Computed values

Calculations on HfSe$_2$S (No. 11) with G0W0 from r2SCAN (with r2SCAN's spin-orbit coupling added) yield a theoretical minimum direct band gap (G0W0+SOC) of 1.54 eV and a theoretical difference between the direct and fundamental band gaps (G0W0+SOC) of 0.18 eV.
With G0W0 from r2SCAN (with r2SCAN's spin-orbit coupling added), we obtain for PbF$_2$ (No. 194) a theoretical minimum direct band gap (G0W0+SOC) of 6.24 eV and a theoretical difference between the direct and fundamental band gaps (G0W0+SOC) of 0.32 eV.
Calculations on LiAl3Si2N6 (Pmc21) with G0W0 from r2SCAN yield a theoretical minimum direct band gap (G0W0+SOC) of 6.28 eV and a theoretical difference between the direct and fundamental band gaps (G0W0+SOC) of 0.48 eV.
Calculations on Sc3Ga5O12 (Ia-3d) with G0W0 from r2SCAN (with r2SCAN's spin-orbit coupling added) yield a theoretical minimum direct band gap (G0W0+SOC) of 6.28 eV and a theoretical difference between the direct and fundamental band gaps (G0W0+SOC) of 0.00 eV.
With G0W0 from r2SCAN (with r2SCAN's spin-orbit coupling added), we obtain for Be$_2$GaAl$_5$Si$_2$N$_{10}$ (No. 4) a theoretical minimum direct band gap (G0W0+SOC) of 6.65 eV.
With G0W0 from r2SCAN (with r2SCAN's spin-orbit coupling added), we obtain for Sb$_4$Se$_3$S$_3$ (No. 11) a theoretical minimum direct band gap (G0W0+SOC) of 1.66 eV and a theoretical difference between the direct and fundamental band gaps (G0W0+SOC) of 0.12 eV.
Calculations on AgCdTeI (No. 156) with G0W0 from r2SCAN (with r2SCAN's spin-orbit coupling added) yield a theoretical minimum direct band gap (G0W0+SOC) of 1.90 eV and a theoretical difference between the direct and fundamental band gaps (G0W0+SOC) of 0.00 eV.
Calculations on OsSbTe (No. 14) with G0W0 from r2SCAN (with r2SCAN's spin-orbit coupling added) yield a theoretical minimum direct band gap (G0W0+SOC) of 1.48 eV and a theoretical difference between the direct and fundamental band gaps (G0W0+SOC) of 0.22 eV.
Calculations on BiVO$_4$ (No. 40) with G0W0 from r2SCAN (with r2SCAN's spin-orbit coupling added) yield a theoretical minimum direct band gap (G0W0+SOC) of 3.87 eV and a theoretical difference between the direct and fundamental band gaps (G0W0+SOC) of 0.21 eV.
Calculations on BeBr2 (Pbcm) with G0W0 from r2SCAN (with r2SCAN's spin-orbit coupling added) yield a theoretical minimum direct band gap (G0W0+SOC) of 7.30 eV and a theoretical difference between the direct and fundamental band gaps (G0W0+SOC) of 0.09 eV.
Calculations on W$_9$Se$_{13}$S$_{17}$ (No. 1) with G0W0 from r2SCAN (with r2SCAN's spin-orbit coupling added) yield a theoretical minimum direct band gap (G0W0+SOC) of 2.14 eV and a theoretical difference between the direct and fundamental band gaps (G0W0+SOC) of 0.04 eV.
Calculations on V$_2$O$_5$ (No. 122) with G0W0 from r2SCAN yield a theoretical minimum direct band gap (G0W0+SOC) of 5.09 eV and a theoretical difference between the direct and fundamental band gaps (G0W0+SOC) of 0.14 eV.